DFT results

AgPd₆Pt (space group P4/mmm, tetragonal) | PBEsol | density of states within about 0.4 eV of the Fermi level 1.469 states/eV per atom
CaCu₇O₁₂ (space group Im-3, cubic), neutral Cu vacancy (6-fold site), 40-atom cell | HSE06 | density of states within about 0.4 eV of the Fermi level 0.206 states/eV per atom
AuRu₂Y₅ (space group Fmmm, orthorhombic) | optB86b-vdW | density of states within about 0.4 eV of the Fermi level 0.815 states/eV per atom
MgCo2BiO6 (space group R3) | r2SCAN+rVV10 | density of states within about 0.4 eV of the Fermi level 0.252 states/eV per atom